Simulation summary

Q: What does r²SCAN+SOC give for NbPt6In (P4/mmm, #123)?
A: The density of states within about 0.4 eV of the Fermi level is 0.347 states/eV per atom.

Q: What does SOGGA give for Ti2Pt3Zn (C2/m, #12)?
A: The density of states within about 0.4 eV of the Fermi level is 0.684 states/eV per atom, the spin polarisation near the Fermi level is 0.11 % and the largest spin moment on one atom is 0.449 μB.

Q: What does optPBE-vdW give for Pd8SbTe2 (C2/m, #12)?
A: The density of states within about 0.4 eV of the Fermi level is 0.472 states/eV per atom.

Q: What does r²SCAN+SOC give for ordered HfTaTe0.25Se0.75 (I4mm, #107)?
A: The density of states within about 0.4 eV of the Fermi level is 0.552 states/eV per atom.

Q: What does HSE06 hybrid DFT give for a neutral vacancy on the Mo sublattice in ZrMoAl6 (P4/mmm, #123) (32-atom host supercell)?
A: The density of states within about 0.4 eV of the Fermi level is 0.193 states/eV per atom.

Task: estimate the optB88-vdW result for WRuO4 (Cmmm, #65).
Answer: density of states within about 0.4 eV of the Fermi level 0.482 states/eV per atom

Q: What does HSE06 hybrid DFT give for a neutral Ga-on-La antisite (6-fold site) in La5Ga2Sn (I4/mcm, #140) (32-atom host supercell)?
A: The density of states within about 0.4 eV of the Fermi level is 0.666 states/eV per atom.

Task: estimate the BEEF-vdW result for a Sn-on-In substitution in ordered ZrPdAgIn0.5Al0.5 (P-4m2, #115) (1 out of 4).
Answer: density of states within about 0.4 eV of the Fermi level 0.388 states/eV per atom

Q: What does HSE06+D3(BJ) give for a neutral vacancy on the S sublattice (site 6 of 7) in ordered NbMoS3.5Se0.5 (P3m1, #156) (36-atom host supercell)?
A: The density of states within about 0.4 eV of the Fermi level is 0.307 states/eV per atom.

Task: estimate the HSE06 hybrid DFT result for a neutral vacancy on the Ga sublattice (next to 4 Ga, 6 Ti and 2 V) in Ti5VGa6 (Immm, #71) (36-atom host supercell).
Answer: density of states within about 0.4 eV of the Fermi level 0.473 states/eV per atom

Q: What does DFT (PBEsol) give for a Cd-on-Al substitution in Nb2AlC MAX phase (12.5% Cd-doped)?
A: The density of states within about 0.4 eV of the Fermi level is 0.383 states/eV per atom.

Q: What does vdW-DF give for a neutral Pd vacancy (site 2 of 3) in La2Pd4Zn3In (P-4m2) (30-atom cell)?
A: The density of states within about 0.4 eV of the Fermi level is 0.608 states/eV per atom.

Q: What does DFT (PBEsol) give for BaCu3In (I4mm, #107)?
A: The density of states within about 0.4 eV of the Fermi level is 0.477 states/eV per atom.

Task: estimate the r²SCAN+D3(BJ) result for W2VSnS8 (Imm2, #44).
Answer: density of states within about 0.4 eV of the Fermi level 0.206 states/eV per atom, spin polarisation near the Fermi level 34.47 % and largest spin moment on one atom 1.239 μB

Task: estimate the TM result for MgSc2InN (P4/mmm, #123).
Answer: density of states within about 0.4 eV of the Fermi level 0.244 states/eV per atom

Q: What does optB86b-vdW give for NbPdSi (Pnma, #62)?
A: The density of states within about 0.4 eV of the Fermi level is 0.570 states/eV per atom.